Calculated properties

compound; space group; case; functional; result
InBN₂; P4̄m2; at 3 GPa; HSE06; computed smallest direct gap 2.041 eV
ordered K₀.₅Na₀.₅AlSi; P4mm; -; HSEsol; computed band gap 0.00 eV
SnTi₂AsTe₂; P4̄m2; -; HSE06+D3(BJ); computed band gap 0.00 eV
Al₂MgSe₄; I4̄; -; SOGGA; elastic Debye temperature 251.2 K
AlBN₂; P3m1; (0001) in-plane biaxial strain of +0.5%; PBEsol; "lowest optical phonon at the zone centre (negative if imaginary) 301.7 cm⁻¹; mean lattice thermal conductivity at 300 K 24.12 W/(m K); lattice thermal conductivity across the c axis at 300 K 19.23 W/(m K); lattice thermal conductivity along the c axis at 300 K 33.91 W/(m K); mean lattice thermal conductivity at 300 K with a single isotope of each element 24.31 W/(m K)"
ZrNbSe4; I-4m2; -1.5% uniaxial strain along [001]; LDA; volume 21.9 Å³ per atom
WTa₃Si₂; Fmm2; -; HSE06; computed band gap 0.00 eV
Ti3Au2Ga; P4/mmm; -; r²SCAN+SOC; computed band gap 0.00 eV